Calculated properties

According to transition-state theory on r2SCAN+rVV10 with RPBE's prefactor, a silicon adatom on nickel (111) (remark: this method missed its lab check on barriers) has a rate per path of hopping in the easiest direction (25 °C) of 3e+10 s⁻¹ and a rate per path of hopping in the easiest direction (100 °C) of 7.9e+10 s⁻¹.
According to LAK on r2SCAN geometries, a Ga atom (bonded to 4 O at 1.83 to 2.02 Å) in amorphous In-Ga-Zn-O (In:Ga:Zn = 1:3:2) (defect-free, quenched sample 8) (remark: such values missed their lab check; a learned potential made the glass) has a quadrupole coupling C_Q of ⁷¹Ga of -22.4 MHz.
According to ωB97M-V without VV10//ωB97X-D3(BJ), gaseous MnCp(CO)(NH3) (name: ammine(carbonyl)(cyclopentadienyl)manganese) (remark: a ground state's spin is unsure) has a dipole moment of 5.59 D.
At the r²SCAN level, InAs (F-43m) (in compression along [110], other stresses relaxed) shows a lowest phonon frequency (over a small supercell's wavevectors without the translations, negative if imaginary, at 12% compressive strain) of 0.94 THz.
According to PBEsol, the band of the B-O stretch of O bonded to B and Si (mixed with the symmetric B-O stretch of OH bonded to B; one mode per cell) at the reacting site before the step B-O-H* + HfCl4 → B-O-HfCl3* + HCl (earlier: BCl3 binds at O-H and loses Cl as HCl, then H2O replaces the grafted group's Cl with OH, releasing HCl (twice)) on hydroxylated α-cristobalite SiO₂(101) (single silanols, 4.9 OH/nm²) (1.6 nm² cell) (remark: not checked against measurements; rough, from few k-points) has an infrared intensity (per cell, summed over both in-plane directions) of 330 km/mol.
According to RPBE//r2SCAN+rVV10, the reaction Si-H* + VOCl3 → Si-VOCl2* + HCl (ligand exchange on a hydrogen-ended surface) on Si(100)-(2×1)-H with singly H-terminated dimer atoms (1.18 nm² cell) (remark: not checked against measurements; includes a rearrangement after desorption) has an overall barrier (largest rise from any state to a later one, desorption included) of 1.95 eV.
At the harmonic transition-state theory on optB88-vdW//rev-vdW-DF2 level, CH₃CH₂CH₂(a) → CH₃CHCH₂(a) + H(a) on HfN(100)-Hf/N (remark: the same calculation in rev-vdW-DF2 missed its lab check on barriers) shows a log10 of the forward rate constant in s⁻¹ (200 °C) of 3.9, a log10 of the forward rate constant in s⁻¹ (300 °C) of 5.5, a log10 of the forward rate constant in s⁻¹ (400 °C) of 6.7 and a log10 of the backward rate constant in s⁻¹ (300 °C, per site at unit coverages) of 6.0.
According to HSE06, the magnesium–hafnium complex (Mg_Al–Hf_Al) in w-AlN (charge -1, spin 1/2, about Cs symmetry, nucleus: N with 3 Al at 1.87 to 1.89 Å and 1 Hf at 2.12 Å, 2.12 Å from the atom with the most spin) (remark: rough, as it's sensitive to the k-mesh) has a principal ¹⁴N hyperfine value (smallest in size) of 4.50 MHz, a principal ¹⁴N hyperfine value (middle in size) of 4.70 MHz, a principal ¹⁴N hyperfine value (largest in size) of 8.43 MHz and a core-polarization part of the isotropic ¹⁴N hyperfine coupling of -0.62 MHz.
At the binary-encounter-Bethe (BEB) theory on G0W0 levels//ωB97X-D3(BJ) level, gaseous ZrCl3(NiPr2) (name: trichloro(diisopropylamido)zirconium) (remark: not checked against measurements) shows an electron-impact ionization rate coefficient (Maxwellian electrons, kT = 2 eV) of 6.4e-16 m³/s, an electron-impact ionization rate coefficient (Maxwellian electrons, kT = 3 eV) of 6e-15 m³/s, an electron-impact ionization rate coefficient (Maxwellian electrons, kT = 5 eV) of 4.3e-14 m³/s and an electron-impact ionization rate coefficient (Maxwellian electrons, kT = 10 eV) of 2.3e-13 m³/s.
According to r²SCAN, the sulfur–lithium complex (S_O–Li_Ga) in beta-Ga₂O₃ (C2/m) (charge +2, at a 6-fold site of Ga and a 4-fold site of O, C1 but nearly Cs symmetry, atom: the defect's Li, with 4 O, 1 S and 2 Ga as neighbours) has an on-site force constant (stiffest axis, with all other atoms held) of 10.1 eV/Å², an on-site force constant (middle axis, with all other atoms held) of 7.58 eV/Å² and an on-site force constant (softest axis, with all other atoms held) of 5.65 eV/Å².
At the HSE06 on r2SCAN geometries level, an O atom (neighbours Ga at 1.80 Å (which has 4 O), Ga at 1.89 Å (3 O), Zn at 1.94 Å (4 O); 3.0 Å from the defect) at an O vacancy (charge 0; the missing O was bonded to 1 In, 1 Ga and 1 Zn; nearest metals Zn at 1.5 Å, Ga at 1.7 Å, In at 2.5 Å, In at 3.1 Å and Ga at 3.4 Å) in amorphous In-Ga-Zn-O (In:Ga:Zn = 3:2:1) (remark: such values missed their lab check; a learned potential made the glass) shows a quadrupole coupling C_Q of ¹⁷O of 5.34 MHz and a field-gradient asymmetry η of 0.34.
According to r2SCAN on HSE06 geometries, the vacancy–gallium complex (V_O–Ga_Ge) in rutile GeO₂ (P4₂/mnm) (charge 0, spin 1/2, about Cs symmetry, nucleus: Ge with 5 O at 1.86 to 1.93 Å, with the most spin) (remark: this charge is never the stable one; the isotropic part lacks core polarization) has an isotropic ⁷³Ge hyperfine coupling a of -419 MHz and an axial ⁷³Ge hyperfine coupling b (A∥ = a + 2b) of -11.4 MHz.
At the r2SCAN+rVV10 on rescaled rev-vdW-DF2 geometries level, inward hopping of N at the Ru (10-11) facet (the most weakly bound atom of an adsorbed layer of 4.5 N atoms/nm² (3 per cell), with the others left on the surface, from its most stable site on the surface to that up to 2.15 Å deep) (remark: not checked against measurements) shows an overall barrier (without zero-point energy) of 1.82 eV.
According to ωB97M-V//ωB97X-D3(BJ), the gas-phase abstraction SiH(N(CH3)2)3 + CH3 → Si(N(CH3)2)3 + CH4 (remark: this method missed its lab check on activation energies) has an activation enthalpy at 298 K (from separated reactants, doublet path) of 37.7 kJ/mol.
At the PBEsol ΔSCF on r2SCAN+rVV10 geometries level, a C atom (in C4H13N2OTi; bonded to 3 H and N; one of 4 alike) of the adsorbed product of the step O-Ti(NMe2)3* + H2O → O-Ti(NMe2)2(OH)* + HNMe2 (earlier: Ti(NMe2)4 binds at O-H and loses NMe2 as HNMe2) on hydroxylated hexagonal La₂O₃(0001) (10.0 OH/nm²) (coverage 0.83 per nm²) (remark: its lab check passed, but had no case like this; one of several forms of this termination; the surface is metastable, as it has a lower form; the product may have lower forms; a little less sure, as it converged slowly) shows a core-level C 1s binding energy (from the vacuum level of the adsorbate-free surface, calibrated to one measured line) of 289.38 eV.
At the RPBE//rev-vdW-DF2 level, NH₃ on Mo(321) precovered with 1.2 ethylbenzene molecules per nm² (1.67 nm² cell, PhEt: ethylbenzene) (remark: the same calculation in rev-vdW-DF2 missed its lab check on clean surfaces) shows an adsorption energy (negative if bound) of -0.58 eV.
At the r2SCAN with semicore states level, a Zn atom (bonded to 4 O at 1.98 to 2.23 Å) in amorphous gallium zinc oxide with an atomic Ga:Zn ratio of 2:1 (defect-free, quenched sample 7) (remark: such values missed their lab check; a learned potential made the glass) shows a quadrupole coupling C_Q of ⁶⁷Zn of 23.4 MHz.
At the r2SCAN+rVV10//rev-vdW-DF2 level, Ir(acac)3 adsorbed on Ir(111) precovered with 3.7 NH per nm² (1.61 nm² cell, acac: acetylacetonate) (remark: the same calculation in rev-vdW-DF2 missed its lab check on clean surfaces; the layer has a lower arrangement that the search missed; the search may have missed a lower arrangement of the layer) shows an adsorption energy (negative if bound) of -2.10 eV and a change in adsorption energy from the clean surface (positive if weaker) of 0.96 eV.
According to ωB97X-D3(BJ), the gas-phase ligand-exchange TS for SiCl(CH₂CH₃)₂(CH₃) + Zn(C₂H₅)₂ → SiCl(CH₂CH₃)₃ + Zn(C₂H₅)(CH₃) (singlet path) has a Si-C distance (breaking bond) of 2.24 Å, a Si-C Mayer bond order (breaking bond) of 0.50, a Zn-C distance (breaking bond) of 2.49 Å, a Zn-C Mayer bond order (breaking bond) of 0.14, a Si-C distance (forming bond) of 1.99 Å and a Si-C Mayer bond order (forming bond) of 0.89.
At the r2SCAN on r2SCAN+rVV10 geometries level, a C atom (in C5H16NSi2; bonded to 3 H and Si; one of 5 alike) of reacted SiMe3(NHSiMe3) (split into C5H16NSi2 (on Co) and CH3 (on Co)) on bare Co(0001) (coverage 0.68 per nm²) (remark: other products may be lower) shows a Bader charge of C (ground state) of -0.72 e, a Bader charge of C (with the core hole, counting its charge) of -1.39 e, an adsorbate's gain of Bader electrons with the core hole (which overstates the charge transfer) of 0.58 and a range of the initial-state C 1s shifts over the like atoms (highest less lowest) of 0.17 eV.
According to DD-PBE0 on HSE06 geometries, the nitrogen–gallium complex (N_O–Ga_Zr) in monoclinic ZrO₂ (charge +3, spin 1/2, on the O site with 3 Zr at a mean 2.09 Å, about C1 symmetry, nucleus: Zr with 6 O at 2.00 to 2.29 Å and 1 N at 2.79 Å, 2.79 Å from the atom with the most spin) (remark: the isotropic part lacks core polarization) has an axial ⁹¹Zr hyperfine coupling b (A∥ = a + 2b) of -2.15 MHz.
According to PBE0-D3(BJ)/SMD//B3LYP-D4, Al–Sb bond cleavage in AlCl₂(H₂O)-SbH₂ (a cluster model of AlSb) by H₃PO₄ in aqueous solution (3 further explicit waters, etchant at 1 mol/L, a path on which the metal first binds the new group) (remark: this method missed its lab check; includes the metal's uptake of water; the metal may hold too few waters) has a Gibbs energy of the reactant complex relative to the separated reactants (25 °C) of -5.4 kJ/mol, a Gibbs energy of the first transition state relative to the separated reactants (Al-O forms and H transfer, 25 °C) of 19.5 kJ/mol, a Gibbs energy of the intermediate relative to the separated reactants (with the bond whole and a new group other than water on the metal, 25 °C) of -38.1 kJ/mol, a Gibbs energy of the second transition state relative to the separated reactants (Al-Sb breaks and 2 H transfers, 25 °C) of 8.0 kJ/mol and a Gibbs energy of the product complex relative to the separated reactants (25 °C) of -92.8 kJ/mol.
According to RPBE, Cl substituting for Cu at the Σ5 (210)[001] symmetric tilt grain boundary in fcc Cu (one Cl atom per 0.14 nm² of boundary, pulled along its normal at 0 K with the lateral lattice held, 30-site bicrystal 3.6 Å across at its narrowest with boundaries 12 Å apart, strain counted from the clean bicrystal's length, tension positive) has a normal stress (at 0% strain) of -9.6 GPa, a normal stress (at 3% strain) of -9.0 GPa, a normal stress (at 6% strain) of -5.9 GPa, a normal stress (at 9% strain) of -3.4 GPa, a normal stress (at 12% strain) of -2.9 GPa and a normal stress (at 15% strain) of -0.3 GPa.
At the HSE06 level, the oxygen–phosphorus complex (Oᵢ–P_Ge) in zinc blende SiGe (an ordered alloy, charge 0, spin 1/2, about Cs symmetry, nucleus: P with 1 O at 1.59 Å and 3 Si at 2.31 to 2.32 Å, part of the defect and with the most spin) (remark: this charge is never the stable one; probably depends on the cell's size; sensitive to the k-mesh; the isotropic part lacks core polarization) shows a principal ³¹P hyperfine value (smallest in size) of 326 MHz, a principal ³¹P hyperfine value (middle in size) of 329 MHz and a principal ³¹P hyperfine value (largest in size) of 425 MHz.
At the r2SCAN ΔSCF on r2SCAN+rVV10 geometries level, an O atom (in CH4InO; bonded to H and In; accepting an H bond from O) of the adsorbed product of the step O-InMe2* + H2O → O-InMe(OH)* + CH4 (earlier: InMe3 binds at O-H and loses Me as CH4) on hydroxylated bixbyite In2O3(111), with 3.4 bridging OH per nm² (coverage 0.56 per nm²) (remark: not checked against measurements; the product may have lower forms) shows a core-level O 1s binding-energy shift (relative to O bonded to 2 H in gaseous H2O) of -4.06 eV, an initial-state part of the O 1s shift (relative to O bonded to 2 H in gaseous H2O) of -1.01 eV and a final-state (screening) part of the O 1s shift (relative to O bonded to 2 H in gaseous H2O) of -3.05 eV.
At the rev-vdW-DF2 level, the reaction Ti(CH3CH(CH3)O)4* + H* → Ti(CH3CH(CH3)O)3* + CH3CH(CH3)OH* on Si-terminated C54-TiSi2(111) precovered with 13.2 H per nm² (1.82 nm² cell) (remark: this method missed its lab check on clean surfaces' barriers; the layer has a lower arrangement that the search missed; the surface itself rearranges; the layer rearranges into a higher form than its reference, and a lower one may exist; the search may have missed a lower arrangement of the layer; may include a further rebuilding of the surface; the clean surface's value is doubtful; the barrier may be too low, as DFT didn't follow the whole path; the clean surface's cell may differ in width; it binds differently on the clean surface) shows an energy of the transition state less that on the clean surface, both relative to the gas of -0.10 eV.
At the r²SCAN level, zinc in an interstitial position (Znᵢ) in zinc blende GaSb (neutral) shows an on-site force constant of Zn (in any direction) of 3.1 eV/Å².
At the PBEsol (partly with r2SCAN force constants) + T-matrix and Boltzmann transport level, a ruthenium dopant on a gallium site (Ru_Ga) in cubic GaP (charge +1, no free-carrier scattering, 1e20 defects/cm³) (remark: the same calculation in r2SCAN missed its lab check on dopants that give free carriers; the defect's scattering is probably a little low; from a small supercell, whose images affect the defect strongly) shows a lattice thermal conductivity at 300 K (with only the defect's force-constant change) of 69.2 W/(m K).
At the harmonic transition-state theory on r2SCAN+rVV10//rev-vdW-DF2 level, the surface reaction SiH₃Cl_ad → SiH₂Cl_ad + H_ad on Si-terminated TaSi₂(10-12) in the presence of 6.5 coadsorbed I per nm² (1.53 nm² cell) (remark: the same calculation in rev-vdW-DF2 missed its lab check on clean surfaces' barriers; the surface itself rearranges; an adsorbed state may be short-lived; the barrier may be far too high, as the path may not begin at the reactant's lowest pose; the layer rearranges into a higher form than its reference, and a lower one may exist; the search may have missed a lower arrangement of the layer; getting through the layer probably has a higher barrier) shows a log10 of the forward rate constant in s⁻¹ (200 °C) of 0.5, a log10 of the forward rate constant in s⁻¹ (300 °C) of 2.3, a log10 of the forward rate constant in s⁻¹ (400 °C) of 3.6 and a log10 of the backward rate constant in s⁻¹ (300 °C, per site at unit coverages) of 13.1.
According to r2SCAN+rVV10//rev-vdW-DF2, the decomposition of surface-bound SiH₄ to surface-bound SiH₃ and H on Si-terminated PtSi(011) (b < a < c) bearing an F precoverage of 5.7 per nm² (1.58 nm² cell) (remark: the same calculation in rev-vdW-DF2 missed its lab check on clean surfaces' barriers; the surface itself rearranges; the layer rearranges into a lower form than its reference; it may split as it lands; the layer has a lower arrangement that the search missed; counts from the reactant's rearranged layer) has an activation barrier from the adsorbed reactant of 0.50 eV.
At the LAK on r2SCAN geometries level, an O atom (bonded to 2 In and 2 Zn; 2.65 Å from the defect) at an O vacancy holding two H (charge 0; as two H on metals; the missing O was bonded to 2 In, 1 Ga and 1 Zn; nearest metals Zn at 2.1 Å, Ga at 2.1 Å, In at 2.2 Å, In at 2.3 Å and In at 3.4 Å) in amorphous In-Ga-Zn-O (In:Ga:Zn = 5:1:3) (remark: such values missed their lab check; a learned potential made the glass) shows a quadrupole coupling C_Q of ¹⁷O of 2.13 MHz.
At the PBEsol ΔSCF on r2SCAN+rVV10 geometries level, an O atom (in a molecule with no bond to the surface; bonded to C; accepting an H bond from N) of intact adsorbed acetic acid on amorphous Si3N4 with 4.3 NH2 and 4.3 NH per nm² (coverage 0.86 per nm²) (remark: its lab check passed, but had no case like this; one small patch, and a learned potential made the glass; the surface is metastable, as it has a lower form) shows a core-level O 1s binding energy (from the vacuum level of the adsorbate-free surface, calibrated to one measured line) of 535.97 eV.